DFT results

Al3Cr2O12Y3 [Ia-3d, cubic] by DFT-r2SCAN (remark: the magnetic order is undecided) => total magnetic moment per atom 0.30 μB per atom
Ag8BeCd3Ga8S32Zn12 [P1, triclinic] by r2SCANh => total magnetic moment per atom 0.00 μB per atom
Co8GaHf3 [R-3m, rhombohedral] by DFT-r2SCAN (remark: the magnetic order is undecided) => total magnetic moment per atom 0.00 μB per atom
Ti4TaGe3 [I4/mcm] by DFT-r2SCAN => total magnetic moment per atom 0.00 μB per atom
TeZr3 [I-4, tetragonal] by DFT-r2SCAN => total magnetic moment per atom 0.00 μB per atom
Zr2In2N [P-3m1] by DFT-r2SCAN => total magnetic moment per atom 0.00 μB per atom
Hf4MgN5 [C2/m, monoclinic] by DFT-r2SCAN => total magnetic moment per atom 0.00 μB per atom
NiBe4Al [F-43m] by DFT-r2SCAN => total magnetic moment per atom 0.00 μB per atom
Sr3Al2O6 [R3c] by DFT-r2SCAN => total magnetic moment per atom 0.00 μB per atom
BaNiO5Y2 [Immm, orthorhombic] by r2SCANh => total magnetic moment per atom 0.00 μB per atom
BaO9TeW2 [Pnma, orthorhombic] by HSEsol => total magnetic moment per atom 0.00 μB per atom
Au2Ga [Cmc21] by DFT-PBEsol => total magnetic moment per atom 0.00 μB per atom
Ba2Ga3Sn [Fmmm, orthorhombic] by DFT-r2SCAN => total magnetic moment per atom 0.00 μB per atom
Ca3Fe3O14SbSi2 [P321, trigonal] by DFT-HSE06 (remark: the magnetic order is undecided) => total magnetic moment per atom 0.22 μB per atom
Cu7Cd4Ge [P-1] by DFT-r2SCAN => total magnetic moment per atom 0.00 μB per atom
Ba8MgZn7As8F8 [I-4m2] by r2SCANh => total magnetic moment per atom 0.00 μB per atom